Calculated properties

Calculations on MgBeTe2 (I-42d) with PBEsol, with HSE06's band energies yield a weighted electron mobility, the mobility times the density-of-states mass to the power 3/2 of 57 cm²/(V s) and an electron mobility along c of 180 cm²/(V s).

Calculations on Sr3Ga2O6 (strontium gallium oxide) (I4/mmm, tetragonal) with AMSET without the carriers' screening of phonons (r²SCAN's bands fitted to HSE06's, with spin-orbit coupling) yield a mobility of electrons at 900 K by AMSET of 6 cm²/(V s), a peak power factor with electrons at 900 K by AMSET of 2.0 μW/(cm K²), a Seebeck coefficient with 10¹⁹ electrons per cm³ at 900 K by AMSET of -324 μV/K, a peak figure of merit with electrons at 900 K for an assumed lattice of 0.15, a mobility of electrons at 900 K by AMSET along the second-best axis of 8 cm²/(V s) and a rate at which polar phonons scatter electrons in the pure crystal at 900 K of 600.7 per ps.

Calculations on Sc3Ni3Zn intermetallic (Cmcm, orthorhombic) with r²SCAN yield a product of λ and the phonons' mean square energy in r2SCAN, with any correction for spin-orbit coupling of 124 meV² and a logarithmic mean energy of the phonons that couple of 16.7 meV.

Calculations on Cd2SnSiAs4 (I-4, tetragonal) with HSE yield a calculated least direct gap of 0.84 eV.